Compound  Case  Theory  Saddle-point distance R(N···Al) of the bond formed in the reaction [Å]  Saddle-point distance R(H···Al) of the bond formed in the reaction [Å]  TS bond length of the scissile N-H bond [Å]  Lower bound on the imaginary barrier frequency ω‡ [cm^-1]
AlN(0001)-2x2 (clean, with Al adatoms)  reaction NH3(g) → NH2* + H* (dissociative adsorption; NH2 goes to the Al rest atom and H to the Al adatom) at an adatom and the nearest rest atom (bare Al and bare Al), 1.00 nm² surface cell  r2SCAN+rVV10  1.86  1.92  1.57  1161